Computed values

MnGa6 (Cmcm) / WC / density of states within about 0.4 eV of the Fermi energy 0.333 states/eV per atom
Y2Pt10In3Ga (Amm2) / r2SCAN / density of states within about 0.4 eV of the Fermi energy 0.270 states/eV per atom
Nb2WSi3C6 (P3m1, trigonal), +2% axial strain in the [1-100] direction / r2SCAN / density of states within about 0.4 eV of the Fermi energy 0.260 states/eV per atom / strain energy 4.436 meV atom⁻¹ / applied uniaxial stress (σ > 0 for tension) 5.969 GPa
Ti2Co2SiGe (Pm, monoclinic), ordered Pm structure with 58% unlike-atom pairs / BEEF-vdW / density of states within about 0.4 eV of the Fermi energy 0.776 states/eV per atom
HfZrPt12In2 (I4/mmm, tetragonal), (110) biaxial strain, ε_∥ = +4.5%, ε_⊥ = 0 / mBEEF / density of states within about 0.4 eV of the Fermi energy 0.530 states/eV per atom
ScRhGa (Pnma) / r²SCAN+SOC / density of states within about 0.4 eV of the Fermi energy 0.597 states/eV per atom
SnSeTe (P-3m1, trigonal) / r²SCAN+D3(BJ) / density of states within about 0.4 eV of the Fermi energy 0.434 states/eV per atom
RuPd3Ir2Si3 (Cm) / TM / density of states within about 0.4 eV of the Fermi energy 0.665 states/eV per atom